When the reaction O-HfCl3* + MeNH2 → O-HfCl2(NHMe)* + HCl (co-reactant's ligand exchange; following O-H* + HfCl4 → O-HfCl3* + HCl; the grafted Hf is bonded to one O and one OH of the surface) on hydroxylated (101) surface of α-cristobalite SiO2, 4.9 OH nm⁻², all single silanols (surface supercell of 1.63 nm²) is calculated with HSE06-D3(BJ)//r2SCAN+rVV10 (remark: not checked against measurements), the adsorption energy before reaction (negative if bound) is -1.33 eV, the reaction energy (from the separated reactants to the separated products) is 0.88 eV, the reaction energy (from the separated reactants to the separated products, at the best site found) is 0.77 eV, the reaction energy (from the separated reactants to the adsorbed products, before desorption) is 0.54 eV and the desorption energy of the gaseous product is 0.34 eV.
When the reaction Ga(CH3)3(g) → Ga(CH3)2* + CH3* (dissociative adsorption) at two bonded surface atoms (bare Si and bare Si) on Si(110) with H termination away from the reaction site (surface supercell of 1.25 nm²) is calculated with HSE06-D3(BJ)//r2SCAN+rVV10 with a ωB97M-V cluster correction (remark: not checked against measurements), the adsorption energy before reaction (negative if bound) is -0.71 eV and the reaction energy (from the separated reactants to the product) is -2.92 eV.
When the reaction SiH2Cl2(g) → SiH2Cl* + Cl* (dissociative adsorption) at the two atoms of one dimer (bare Ge and bare Ge) on otherwise H-covered Si(001)-2×1 (2.36 nm² cell) is calculated with HSE06-D3(BJ)//r2SCAN+rVV10 (remark: not checked against measurements), the adsorption energy before reaction (negative if bound) is -0.53 eV and the reaction energy (from the separated reactants to the product) is -1.87 eV.
When the etch step (*N)2(*NH)Si(OH) + H2O(g) → (*N)(*NH)Si(OH)2 + *NH (H2O breaking the Si-N back bond (to *N)) on β-Si3N4(0001) with 6.0 OH and 6.0 NH per nm² (1.50 nm² cell) is calculated with RPBE//r2SCAN+rVV10 (remark: not checked against measurements; the surface is metastable, as it has a lower form), the adsorption energy before reaction (negative if bound) is -0.23 eV, the reaction energy (from the separated reactants to the product) is 1.38 eV and the reaction energy (from the separated reactants to the product, at the best site found) is 0.43 eV.
We ran HSE06-D3(BJ)//r2SCAN+rVV10 with a ωB97M-V cluster correction on the reaction Ge-H* + WF6 → Ge-WF5* + HF (ligand exchange on a hydrogen-ended surface) on Ge(100)-(2×1), with one H on each dimer atom (1.28 nm² cell) (remark: not checked against measurements) and found that its adsorption energy before reaction (negative if bound) is -0.39 eV, its reaction energy (from the separated reactants to the separated products) is 0.63 eV, its reaction energy (from the separated reactants to the adsorbed products, before desorption) is 0.45 eV and its desorption energy of the gaseous product is 0.18 eV.
When the reaction SiCl2(g) + Cl* → SiCl3* (insertion in a surface bond) at a surface Si atom on fully strained Si0.75Ge0.25(001)-(2×1) on the Si lattice, Cl-covered, in-plane strain −1.0% (surface supercell of 2.36 nm²) is calculated with rev-vdW-DF2//r2SCAN+rVV10 (remark: not checked against measurements; one random arrangement of the alloy), the adsorption energy before reaction (negative if bound) is -0.24 eV and the reaction energy (from the separated reactants to the product) is -1.36 eV.
We ran r2SCAN+rVV10 on the etch step (*C)2SiF2 + HF(g) → (*C)SiF3 + *CH (HF breaking the Si-C back bond; once the site has reacted with 1 HF) on hydrogen-terminated 4H-SiC(0001) with one Si-H bond per top-layer Si atom (in-plane cell area of 0.98 nm²) (remark: not checked against measurements; on the hexagonally stacked one of this polytype's two terraces) and found that its adsorption energy before reaction (negative if bound) is -0.22 eV.
We ran r2SCAN+rVV10 on the reaction GeH4(g) + H* → GeH3* + H2(g) (exchange with a surface group; the molecule's H atom bonds to the surface group's H atom, and the rest of the molecule stays on the surface) at a surface N adatom on GaN(0001)-2×2, N adatom structure, H-covered (surface supercell of 1.05 nm²) (remark: not checked against measurements) and found that its adsorption energy before reaction (negative if bound) is -0.29 eV, its reaction energy (from the separated reactants to the separated products) is 0.05 eV, its reaction energy (from the separated reactants to the adsorbed products, before desorption) is -0.03 eV and its desorption energy of the gaseous product is 0.08 eV.
We ran ωB97M-V//r2SCAN+rVV10 on the reaction O-H* + B2H6 → O-B2H5* + H2 (first ligand exchange) on hydroxylated α-Al2O3(0001) surface (15.3 bridging OH nm⁻²) (surface supercell of 1.37 nm²) (remark: not checked against measurements) and found that its adsorption energy before reaction (negative if bound) is -0.42 eV and its reaction energy (from the separated reactants to the separated products, at the best site found) is -0.90 eV.
We ran RPBE//r2SCAN+rVV10 on the reaction BH3(g) → BH2* + H* (dissociative adsorption) at the two atoms of one dimer (bare Si and bare Si) on clean Si(001)-2×1 with one Ga atom just underneath the site (surface supercell of 2.36 nm²) (remark: not checked against measurements) and found that its adsorption energy before reaction (negative if bound) is -1.65 eV and its reaction energy (from the separated reactants to the product) is -1.58 eV.
We ran HSE06-D3(BJ)//r2SCAN+rVV10 on the ligand transfer F* + BCl3 → Cl* + BFCl2, which hands Cl to a top Ca atom (originally bonded to 7 F) on CaF2(111) (1.52 nm² cell) (remark: not checked against measurements) and found that its adsorption energy before reaction (negative if bound) is -1.46 eV, its reaction energy (from the separated reactants to the separated products) is -0.87 eV, its reaction energy (from the separated reactants to the adsorbed products, before desorption) is -1.22 eV and its desorption energy of the gaseous product is 0.36 eV.
We ran r2SCAN+rVV10 on the reaction Si2H6(g) + H* → SiH3* + SiH4(g) (exchange with a surface group; the molecule's Si atom bonds to the surface group's H atom, and the rest of the molecule stays on the surface) at a surface P atom on H/InP(001)-(2×2) (one H on each dimer, 1.39 nm² cell) (remark: not checked against measurements) and found that its adsorption energy before reaction (negative if bound) is -0.48 eV, its reaction energy (from the separated reactants to the separated products) is -0.01 eV, its reaction energy (from the separated reactants to the adsorbed products, before desorption) is -0.08 eV and its desorption energy of the gaseous product is 0.07 eV.
When the reaction HfCl4 → HfCl3* + Cl* (dissociative adsorption) on bare AlN(10-10) (0.93 nm² cell) is calculated with rev-vdW-DF2//r2SCAN+rVV10 (remark: not checked against measurements), the adsorption energy before reaction (negative if bound) is -4.69 eV.
We ran HSE06-D3(BJ)//r2SCAN+rVV10 on the reaction O-H* + MoF6 → O-MoF5* + HF (first ligand exchange) on hydroxylated monoclinic HfO2(-111) with 2.3 terminal and 2.3 bridging OH/nm² (surface supercell of 1.31 nm²) (remark: not checked against measurements; other bonds change too) and found that its adsorption energy before reaction (negative if bound) is -2.60 eV, its reaction energy (from the separated reactants to the separated products) is -2.91 eV and its reaction energy (from the separated reactants to the adsorbed products, before desorption) is -2.50 eV.
When the etch step HF(g) → F (on 1 Al) + H (on 3 Al) (HF breaking its H-F bond) on (111)-oriented aluminum with a clean surface (cell area 1.10 nm²) is calculated with RPBE//r2SCAN+rVV10 (remark: not checked against measurements), the adsorption energy before reaction (negative if bound) is -0.05 eV and the reaction energy (from the separated reactants to the product) is -0.83 eV.
We ran RPBE//r2SCAN+rVV10 on the reaction Hf(NEtMe)4 → Hf(NEtMe)3* + NEtMe* (dissociative adsorption) on monoclinic-phase ZrO2(-111) with no adsorbates (surface supercell of 1.33 nm²) (remark: not checked against measurements; a more strongly bound state lies off this path) and found that its adsorption energy before reaction (negative if bound) is 0.62 eV.